Calculated properties

| Formula | Symmetry | Case | Method | Remark | Result |
|---|---|---|---|---|---|
| In2Se3 | #167 | - | r2SCAN+rVV10 | may be too low, without LO-TO splitting | maximum phonon frequency 216 cm^-1 |
| BiCrSbO6 | P42nm | at 300 K | r2SCAN+U | - | κ_lat 8.7 W/m-K; lattice thermal conductivity without isotope scattering 8.7 W/m-K; κ_ph with boundary scattering for 100 nm grains 5.2 W/m-K; phonon thermal diffusivity D_ph 3.3 mm²/s; isochoric heat capacity per unit volume 2.63 MJ/(m³ K); heat-capacity-weighted mean anharmonic linewidth relative to frequency (%) 1.4 |